CdSr₄O₅ (#12)
functional: DFT (r2SCAN)
electron band mass: 0.40 m₀

Ag₄Co₃IrTe₈ (#166), (0001) in-plane biaxial strain of -2%
functional: DFT (r2SCAN)
cell volume per atom: 24.9 Å^3/atom

K₂NaLiPbO₄ (#8)
functional: DFT (r2SCAN)
a-axis length: 13.05 Å
lattice parameter b: 3.455 Å
c: 6.504 Å
theoretical density: 4.641 g cm⁻³
average nearest-neighbor distance ⟨d_NN⟩: 2.191 Å
conventional unit cell angle β: 112.3 deg

CoTeBr (#11), with the lattice vectors of CoTeI
functional: SCAN
calculated energy band gap: 0.90 eV

Ta₂Nb₄As₃N₃ (#8)
functional: DFT (PBEsol)
cell volume per atom: 13.9 Å^3/atom

TaNb₂WS₈ (#44)
functional: rev-vdW-DF2
ΔH_f: -1.14 eV atom⁻¹

Y3AgPd2Si2Ge (Amm2), +3% uniaxial strain along [100], other dimensions held
functional: LAK
calculated energy band gap: 0.00 eV

MnPdNiGa (#119), (001) in-plane biaxial strain of +2%
functional: DFT (LDA)
cell volume per atom: 12.6 Å^3/atom

triclinic CuWO4 (P-1), +3% uniaxial strain along [001]
functional: DFT (PBEsol)
DOS within ~0.4 eV of E_F: 0.350 states/eV per atom
E_strained − E_unstrained: 1.821 meV per atom
uniaxial stress (tension positive): 2.011 GPa

Ti4Co2AgIn4 (P2/m), -2.4% biaxial strain in the (001) plane
functional: DFT (r2SCAN)
cell volume per atom: 17.1 Å^3/atom

MnCoZn₂ (#139), external pressure of 3 GPa
functional: SevenNet-l3i5 (machine-learned potential)
remark: doubtful: it relaxed to a cell whose proportions differ from the given one's by over 8%
bulk modulus: 161 GPa

CaPbTeO₆ (#149), with the lattice vectors of SrPbTeO₆
functional: DFT (LDA)
calculated energy band gap: 1.56 eV